Calculated properties

crystal; space group; system; functional; remark; electronic density of states near the Fermi level (within about 0.2 eV) [states/eV per atom]
Sn2Ni3Sb2; Cm, no. 8; (010)-oriented surface, slab thickness = 8.1 Å; r²SCAN; -; 0.521
MoTa8; I4/mmm, no. 139; (101)-oriented surface, slab thickness = 12.3 Å; SG4; doubtful; 1.063
Pd2RhV2; I4/mmm, no. 139; (001)-oriented surface, slab thickness = 9.4 Å; HSE; -; 0.453
BiPd8Pt2; C2/m, no. 12; (100)-oriented surface, slab thickness = 20.7 Å; HSE; -; 0.663
Al4Si; I4/m, no. 87; (101)-oriented surface, slab thickness = 13.5 Å; GGA-PBEsol; doubtful; 0.371
SnRh5; C2/m, no. 12; (010)-oriented surface, slab thickness = 7.8 Å; MVS; -; 1.660
Au6Ca2Sb; -; slab model of the (10-10) surface, ~11 Å thick, indexed on the ordered crystal's axes, outermost Au replaced by Cu; HSE; -; 0.316
Cr4N; Fdd2, no. 43; (010)-oriented surface, slab thickness = 9.2 Å; EV93; -; 0.971